Computed values

compound, system, method, remark, result
gaseous Ti(vinyl)4, name: tetravinyltitanium, G0W0@ωB97X-D3(BJ)//ωB97X-D3(BJ), not checked against measurements, "binding energy of occupied level 1 (counted from the highest, with levels of like energy grouped) 9.5 eV; binding energy of occupied level 2 (counted from the highest, with levels of like energy grouped) 9.6 eV; binding energy of occupied level 3 (counted from the highest, with levels of like energy grouped) 9.8 eV; binding energy of occupied level 4 (counted from the highest, with levels of like energy grouped) 9.9 eV; binding energy of occupied level 5 (counted from the highest, with levels of like energy grouped) 10.3 eV; binding energy of occupied level 6 (counted from the highest, with levels of like energy grouped) 13.6 eV"
gaseous FeI(CO)4, name: tetracarbonyliodoiron, G0W0@ωB97X-D3(BJ)//ωB97X-D3(BJ), not checked against measurements, "binding energy of occupied level 1 (counted from the highest, with levels of like energy grouped) 8.2 eV; binding energy of occupied level 2 (counted from the highest, with levels of like energy grouped) 8.6 eV; binding energy of occupied level 3 (counted from the highest, with levels of like energy grouped) 8.8 eV; binding energy of occupied level 4 (counted from the highest, with levels of like energy grouped) 9.0 eV; binding energy of occupied level 5 (counted from the highest, with levels of like energy grouped) 9.2 eV; binding energy of occupied level 6 (counted from the highest, with levels of like energy grouped) 9.2 eV"
gaseous Mo(cod), "name: (1,5-cyclooctadiene)molybdenum", G0W0@ωB97X-D3(BJ)//ωB97X-D3(BJ), not checked against measurements, "binding energy of occupied level 1 (counted from the highest, with levels of like energy grouped) 6.4 eV; binding energy of occupied level 2 (counted from the highest, with levels of like energy grouped) 6.9 eV; binding energy of occupied level 3 (counted from the highest, with levels of like energy grouped) 7.0 eV; binding energy of occupied level 4 (counted from the highest, with levels of like energy grouped) 7.1 eV; binding energy of occupied level 5 (counted from the highest, with levels of like energy grouped) 7.5 eV; binding energy of occupied level 6 (counted from the highest, with levels of like energy grouped) 8.7 eV"
gaseous O2, name: oxygen, G0W0@ωB97X-D3(BJ)//ωB97X-D3(BJ), not checked against measurements, "binding energy of occupied level 1 (counted from the highest, with levels of like energy grouped) 12.5 eV; binding energy of occupied level 2 (counted from the highest, with levels of like energy grouped) 16.8 eV; binding energy of occupied level 3 (counted from the highest, with levels of like energy grouped) 18.2 eV; binding energy of occupied level 4 (counted from the highest, with levels of like energy grouped) 19.5 eV; binding energy of occupied level 5 (counted from the highest, with levels of like energy grouped) 19.6 eV; binding energy of occupied level 6 (counted from the highest, with levels of like energy grouped) 24.5 eV"
gaseous AlBr3(CO), name: tribromo(carbonyl)aluminium, G0W0@ωB97X-D3(BJ)//ωB97X-D3(BJ), -, "binding energy of occupied level 1 (counted from the highest, with levels of like energy grouped) 10.6 eV"
gaseous CoF(CO)3, name: tricarbonylfluorocobalt, G0W0@ωB97X-D3(BJ)//ωB97X-D3(BJ), not checked against measurements; a ground state's spin is unsure, "binding energy of occupied level 1 (counted from the highest, with levels of like energy grouped) 8.6 eV; binding energy of occupied level 2 (counted from the highest, with levels of like energy grouped) 9.2 eV; binding energy of occupied level 3 (counted from the highest, with levels of like energy grouped) 9.9 eV; binding energy of occupied level 4 (counted from the highest, with levels of like energy grouped) 10.8 eV; binding energy of occupied level 5 (counted from the highest, with levels of like energy grouped) 12.0 eV; binding energy of occupied level 6 (counted from the highest, with levels of like energy grouped) 12.7 eV"
gaseous AsI2, name: arsenic diiodide, G0W0@ωB97X-D3(BJ)//ωB97X-D3(BJ), not checked against measurements, "binding energy of occupied level 1 (counted from the highest, with levels of like energy grouped) 8.3 eV; binding energy of occupied level 2 (counted from the highest, with levels of like energy grouped) 9.6 eV; binding energy of occupied level 3 (counted from the highest, with levels of like energy grouped) 9.9 eV; binding energy of occupied level 4 (counted from the highest, with levels of like energy grouped) 10.2 eV; binding energy of occupied level 5 (counted from the highest, with levels of like energy grouped) 10.7 eV; binding energy of occupied level 6 (counted from the highest, with levels of like energy grouped) 11.6 eV"
gaseous SnFI3, name: fluorotriiodotin, G0W0@ωB97X-D3(BJ)//ωB97X-D3(BJ), -, "binding energy of occupied level 1 (counted from the highest, with levels of like energy grouped) 10.3 eV"
gaseous MnF2, name: manganese difluoride, G0W0@ωB97X-D3(BJ)//ωB97X-D3(BJ), not checked against measurements, "binding energy of occupied level 1 (counted from the highest, with levels of like energy grouped) 11.7 eV; binding energy of occupied level 2 (counted from the highest, with levels of like energy grouped) 12.2 eV; binding energy of occupied level 3 (counted from the highest, with levels of like energy grouped) 13.8 eV; binding energy of occupied level 4 (counted from the highest, with levels of like energy grouped) 14.2 eV; binding energy of occupied level 5 (counted from the highest, with levels of like energy grouped) 14.4 eV; binding energy of occupied level 6 (counted from the highest, with levels of like energy grouped) 15.5 eV"
gaseous Si(CF3)Cl, name: chloro(trifluoromethyl)silicon, G0W0@ωB97X-D3(BJ)//ωB97X-D3(BJ), -, "binding energy of occupied level 1 (counted from the highest, with levels of like energy grouped) 10.2 eV; binding energy of occupied level 2 (counted from the highest, with levels of like energy grouped) 12.9 eV; binding energy of occupied level 3 (counted from the highest, with levels of like energy grouped) 13.1 eV; binding energy of occupied level 4 (counted from the highest, with levels of like energy grouped) 13.4 eV; binding energy of occupied level 5 (counted from the highest, with levels of like energy grouped) 15.2 eV; binding energy of occupied level 6 (counted from the highest, with levels of like energy grouped) 15.8 eV"
gaseous SnMe(CF3), name: methyl(trifluoromethyl)tin, G0W0@ωB97X-D3(BJ)//ωB97X-D3(BJ), -, "binding energy of occupied level 1 (counted from the highest, with levels of like energy grouped) 9.1 eV"
gaseous W(tBu)Cl5, name: (tert-butyl)pentachlorotungsten, G0W0@ωB97X-D3(BJ)//ωB97X-D3(BJ), not checked against measurements, "binding energy of occupied level 1 (counted from the highest, with levels of like energy grouped) 9.6 eV; binding energy of occupied level 2 (counted from the highest, with levels of like energy grouped) 10.4 eV; binding energy of occupied level 3 (counted from the highest, with levels of like energy grouped) 10.7 eV; binding energy of occupied level 4 (counted from the highest, with levels of like energy grouped) 11.2 eV; binding energy of occupied level 5 (counted from the highest, with levels of like energy grouped) 11.4 eV; binding energy of occupied level 6 (counted from the highest, with levels of like energy grouped) 12.0 eV"
gaseous NbO(NH2), name: amidooxoniobium, G0W0@ωB97X-D3(BJ)//ωB97X-D3(BJ), not checked against measurements, "binding energy of occupied level 1 (counted from the highest, with levels of like energy grouped) 7.1 eV; binding energy of occupied level 2 (counted from the highest, with levels of like energy grouped) 7.6 eV; binding energy of occupied level 3 (counted from the highest, with levels of like energy grouped) 10.1 eV; binding energy of occupied level 4 (counted from the highest, with levels of like energy grouped) 11.6 eV; binding energy of occupied level 5 (counted from the highest, with levels of like energy grouped) 11.9 eV; binding energy of occupied level 6 (counted from the highest, with levels of like energy grouped) 12.1 eV"
gaseous W(C6H6)(CO)2, name: (benzene)dicarbonyltungsten, G0W0@ωB97X-D3(BJ)//ωB97X-D3(BJ), not checked against measurements, "binding energy of occupied level 1 (counted from the highest, with levels of like energy grouped) 6.8 eV; binding energy of occupied level 2 (counted from the highest, with levels of like energy grouped) 7.1 eV; binding energy of occupied level 3 (counted from the highest, with levels of like energy grouped) 10.9 eV; binding energy of occupied level 4 (counted from the highest, with levels of like energy grouped) 12.9 eV; binding energy of occupied level 5 (counted from the highest, with levels of like energy grouped) 13.7 eV; binding energy of occupied level 6 (counted from the highest, with levels of like energy grouped) 14.4 eV"
gaseous Ru(allyl)(CO)3, name: (allyl)tricarbonylruthenium, G0W0@ωB97X-D3(BJ)//ωB97X-D3(BJ), not checked against measurements, "binding energy of occupied level 1 (counted from the highest, with levels of like energy grouped) 7.3 eV; binding energy of occupied level 2 (counted from the highest, with levels of like energy grouped) 9.0 eV; binding energy of occupied level 3 (counted from the highest, with levels of like energy grouped) 9.2 eV; binding energy of occupied level 4 (counted from the highest, with levels of like energy grouped) 9.3 eV; binding energy of occupied level 5 (counted from the highest, with levels of like energy grouped) 9.3 eV; binding energy of occupied level 6 (counted from the highest, with levels of like energy grouped) 9.6 eV"
gaseous SiHBrI2, name: bromodiiodosilane, G0W0@ωB97X-D3(BJ)//ωB97X-D3(BJ), -, "binding energy of occupied level 1 (counted from the highest, with levels of like energy grouped) 9.9 eV; binding energy of occupied level 2 (counted from the highest, with levels of like energy grouped) 10.3 eV; binding energy of occupied level 3 (counted from the highest, with levels of like energy grouped) 10.6 eV; binding energy of occupied level 4 (counted from the highest, with levels of like energy grouped) 11.2 eV; binding energy of occupied level 5 (counted from the highest, with levels of like energy grouped) 12.8 eV; binding energy of occupied level 6 (counted from the highest, with levels of like energy grouped) 13.1 eV"
gaseous WHCl2, name: dichlorohydridotungsten, G0W0@ωB97X-D3(BJ)//ωB97X-D3(BJ), not checked against measurements, "binding energy of occupied level 1 (counted from the highest, with levels of like energy grouped) 8.3 eV; binding energy of occupied level 2 (counted from the highest, with levels of like energy grouped) 9.1 eV; binding energy of occupied level 3 (counted from the highest, with levels of like energy grouped) 9.4 eV; binding energy of occupied level 4 (counted from the highest, with levels of like energy grouped) 12.0 eV; binding energy of occupied level 5 (counted from the highest, with levels of like energy grouped) 12.4 eV; binding energy of occupied level 6 (counted from the highest, with levels of like energy grouped) 12.8 eV"
gaseous TiF(NH3), name: amminefluorotitanium, G0W0@ωB97X-D3(BJ)//ωB97X-D3(BJ), not checked against measurements; a ground state's spin is unsure, "binding energy of occupied level 1 (counted from the highest, with levels of like energy grouped) 5.7 eV; binding energy of occupied level 2 (counted from the highest, with levels of like energy grouped) 5.9 eV; binding energy of occupied level 3 (counted from the highest, with levels of like energy grouped) 12.2 eV; binding energy of occupied level 4 (counted from the highest, with levels of like energy grouped) 12.5 eV; binding energy of occupied level 5 (counted from the highest, with levels of like energy grouped) 14.0 eV; binding energy of occupied level 6 (counted from the highest, with levels of like energy grouped) 18.6 eV"
gaseous B(iPr)3, name: triisopropylborane, G0W0@ωB97X-D3(BJ)//ωB97X-D3(BJ), -, "binding energy of occupied level 1 (counted from the highest, with levels of like energy grouped) 9.9 eV; binding energy of occupied level 2 (counted from the highest, with levels of like energy grouped) 11.9 eV; binding energy of occupied level 3 (counted from the highest, with levels of like energy grouped) 12.0 eV; binding energy of occupied level 4 (counted from the highest, with levels of like energy grouped) 12.3 eV; binding energy of occupied level 5 (counted from the highest, with levels of like energy grouped) 12.6 eV; binding energy of occupied level 6 (counted from the highest, with levels of like energy grouped) 13.5 eV"
gaseous SiCl2Br2, name: dibromodichlorosilane, G0W0@ωB97X-D3(BJ)//ωB97X-D3(BJ), -, "binding energy of occupied level 1 (counted from the highest, with levels of like energy grouped) 11.2 eV; binding energy of occupied level 2 (counted from the highest, with levels of like energy grouped) 11.5 eV; binding energy of occupied level 3 (counted from the highest, with levels of like energy grouped) 12.0 eV; binding energy of occupied level 4 (counted from the highest, with levels of like energy grouped) 12.4 eV; binding energy of occupied level 5 (counted from the highest, with levels of like energy grouped) 13.0 eV; binding energy of occupied level 6 (counted from the highest, with levels of like energy grouped) 14.6 eV"
gaseous CaF2, name: calcium difluoride, G0W0@ωB97X-D3(BJ)//ωB97X-D3(BJ), -, "binding energy of occupied level 1 (counted from the highest, with levels of like energy grouped) 12.6 eV"
gaseous SbOF, name: fluorooxoantimony, G0W0@ωB97X-D3(BJ)//ωB97X-D3(BJ), -, "binding energy of occupied level 1 (counted from the highest, with levels of like energy grouped) 10.9 eV"
gaseous TiMeF, name: fluoro(methyl)titanium, G0W0@ωB97X-D3(BJ)//ωB97X-D3(BJ), not checked against measurements, "binding energy of occupied level 1 (counted from the highest, with levels of like energy grouped) 7.4 eV; binding energy of occupied level 2 (counted from the highest, with levels of like energy grouped) 8.4 eV; binding energy of occupied level 3 (counted from the highest, with levels of like energy grouped) 9.6 eV; binding energy of occupied level 4 (counted from the highest, with levels of like energy grouped) 9.7 eV; binding energy of occupied level 5 (counted from the highest, with levels of like energy grouped) 13.6 eV; binding energy of occupied level 6 (counted from the highest, with levels of like energy grouped) 13.6 eV"
gaseous HfEt(NMe2)3, name: tris(dimethylamido)(ethyl)hafnium, G0W0@ωB97X-D3(BJ)//ωB97X-D3(BJ), not checked against measurements, "binding energy of occupied level 1 (counted from the highest, with levels of like energy grouped) 8.1 eV; binding energy of occupied level 2 (counted from the highest, with levels of like energy grouped) 8.3 eV; binding energy of occupied level 3 (counted from the highest, with levels of like energy grouped) 8.6 eV; binding energy of occupied level 4 (counted from the highest, with levels of like energy grouped) 11.1 eV; binding energy of occupied level 5 (counted from the highest, with levels of like energy grouped) 11.7 eV; binding energy of occupied level 6 (counted from the highest, with levels of like energy grouped) 12.1 eV"
gaseous WF(OH), name: fluoro(hydroxo)tungsten, G0W0@ωB97X-D3(BJ)//ωB97X-D3(BJ), not checked against measurements; a ground state's spin is unsure, "binding energy of occupied level 1 (counted from the highest, with levels of like energy grouped) 7.2 eV; binding energy of occupied level 2 (counted from the highest, with levels of like energy grouped) 8.8 eV; binding energy of occupied level 3 (counted from the highest, with levels of like energy grouped) 8.9 eV; binding energy of occupied level 4 (counted from the highest, with levels of like energy grouped) 13.8 eV; binding energy of occupied level 5 (counted from the highest, with levels of like energy grouped) 15.5 eV; binding energy of occupied level 6 (counted from the highest, with levels of like energy grouped) 15.8 eV"
gaseous ZrOBr, name: bromooxozirconium, G0W0@ωB97X-D3(BJ)//ωB97X-D3(BJ), not checked against measurements, "binding energy of occupied level 1 (counted from the highest, with levels of like energy grouped) 7.2 eV; binding energy of occupied level 2 (counted from the highest, with levels of like energy grouped) 10.4 eV; binding energy of occupied level 3 (counted from the highest, with levels of like energy grouped) 10.7 eV; binding energy of occupied level 4 (counted from the highest, with levels of like energy grouped) 11.3 eV; binding energy of occupied level 5 (counted from the highest, with levels of like energy grouped) 11.7 eV; binding energy of occupied level 6 (counted from the highest, with levels of like energy grouped) 12.1 eV"
gaseous MoCp2(OH)2, name: bis(cyclopentadienyl)dihydroxomolybdenum, G0W0@ωB97X-D3(BJ)//ωB97X-D3(BJ), not checked against measurements, "binding energy of occupied level 1 (counted from the highest, with levels of like energy grouped) 6.5 eV; binding energy of occupied level 2 (counted from the highest, with levels of like energy grouped) 8.0 eV; binding energy of occupied level 3 (counted from the highest, with levels of like energy grouped) 8.6 eV; binding energy of occupied level 4 (counted from the highest, with levels of like energy grouped) 9.1 eV; binding energy of occupied level 5 (counted from the highest, with levels of like energy grouped) 9.7 eV; binding energy of occupied level 6 (counted from the highest, with levels of like energy grouped) 10.6 eV"
gaseous V(OH)4, name: tetrahydroxovanadium, G0W0@ωB97X-D3(BJ)//ωB97X-D3(BJ), not checked against measurements, "binding energy of occupied level 1 (counted from the highest, with levels of like energy grouped) 9.0 eV; binding energy of occupied level 2 (counted from the highest, with levels of like energy grouped) 11.3 eV; binding energy of occupied level 3 (counted from the highest, with levels of like energy grouped) 12.1 eV; binding energy of occupied level 4 (counted from the highest, with levels of like energy grouped) 12.5 eV; binding energy of occupied level 5 (counted from the highest, with levels of like energy grouped) 12.7 eV; binding energy of occupied level 6 (counted from the highest, with levels of like energy grouped) 13.1 eV"
gaseous ClF4, name: chlorine tetrafluoride, G0W0@ωB97X-D3(BJ)//ωB97X-D3(BJ), not checked against measurements, "binding energy of occupied level 1 (counted from the highest, with levels of like energy grouped) 12.8 eV; binding energy of occupied level 2 (counted from the highest, with levels of like energy grouped) 14.0 eV; binding energy of occupied level 3 (counted from the highest, with levels of like energy grouped) 15.0 eV; binding energy of occupied level 4 (counted from the highest, with levels of like energy grouped) 15.3 eV; binding energy of occupied level 5 (counted from the highest, with levels of like energy grouped) 15.7 eV; binding energy of occupied level 6 (counted from the highest, with levels of like energy grouped) 16.1 eV"
gaseous CoCl(OH), name: chloro(hydroxo)cobalt, G0W0@ωB97X-D3(BJ)//ωB97X-D3(BJ), not checked against measurements, "binding energy of occupied level 1 (counted from the highest, with levels of like energy grouped) 10.5 eV; binding energy of occupied level 2 (counted from the highest, with levels of like energy grouped) 11.3 eV; binding energy of occupied level 3 (counted from the highest, with levels of like energy grouped) 11.6 eV; binding energy of occupied level 4 (counted from the highest, with levels of like energy grouped) 11.7 eV; binding energy of occupied level 5 (counted from the highest, with levels of like energy grouped) 11.9 eV; binding energy of occupied level 6 (counted from the highest, with levels of like energy grouped) 12.0 eV"
gaseous ZnEt(OEt), name: ethoxo(ethyl)zinc, G0W0@ωB97X-D3(BJ)//ωB97X-D3(BJ), -, "binding energy of occupied level 1 (counted from the highest, with levels of like energy grouped) 9.6 eV"
gaseous MoBr, name: molybdenum monobromide, G0W0@ωB97X-D3(BJ)//ωB97X-D3(BJ), not checked against measurements, "binding energy of occupied level 1 (counted from the highest, with levels of like energy grouped) 8.2 eV; binding energy of occupied level 2 (counted from the highest, with levels of like energy grouped) 8.2 eV; binding energy of occupied level 3 (counted from the highest, with levels of like energy grouped) 9.0 eV; binding energy of occupied level 4 (counted from the highest, with levels of like energy grouped) 9.9 eV; binding energy of occupied level 5 (counted from the highest, with levels of like energy grouped) 10.6 eV; binding energy of occupied level 6 (counted from the highest, with levels of like energy grouped) 10.8 eV"